Computed values

[r2SCAN] Fe6SnGe in #123, cell parameters taken from Fe6AlGe: mean distance to the closest neighbouring atom = 2.540 Å, average Sn-site bond length (12 nearest neighbors) = 2.618 Å
[HSE06] Ge5Si3 in #160, +2.4% [11-20] uniaxial strain: average lateral strain = -0.447 %
[r2SCAN] Sc2MgZn in #123, cell parameters taken from Sc2AgZn: mean distance to the closest neighbouring atom = 2.882 Å, average Mg-site bond length (8 nearest neighbors) = 3.003 Å
[optB88-vdW] Ba2Sr2As2O in I4/mmm, on the lattice of Ba2Ca2As2O: calculated min. direct gap = 0.312 eV
[PBEsol] Pb5S3Se2 in #166, -4.5% [0001] uniaxial strain (remark: without LO-TO splitting): ω_max(Γ) = 226 cm^-1
[PBEsol] FrAuS in #63: lowest zone-centre optic mode frequency (negative when imaginary) = 23.32 cm^-1
[PET-OMat-S (machine-learned potential)] Zr4LiCu in #65: formation energy = 0.0 eV/atom
[LDA] Cu2TlInSe4 in #82: formation energy = -0.3 eV/atom